First-principles data

| Crystal | System | Theory | Remark | Result |
|---|---|---|---|---|
| the Σ19 (532)[-111] symmetric tilt grain boundary in rock-salt MgO | - | DFT-r2SCAN | - | minimum Mg-Mg distance 2.52 angstrom; shortest Mg–O separation 1.96 angstrom; minimum O-O distance 2.52 angstrom |
| Mg at the Σ9 (221)[1-10] symmetric tilt grain boundary in fcc Cu | substituting for Cu, 5.21 solute atoms per nm² | DFT-r2SCAN | the solute changed the boundary's structure | shortest Mg–Mg interatomic distance 2.53 angstrom; d<sub>min</sub>(Mg-Cu) 2.71 angstrom; Q<sub>Bader</sub> of solute Mg 1.53 e; normal expansion relative to the clean grain boundary 0.19 angstrom |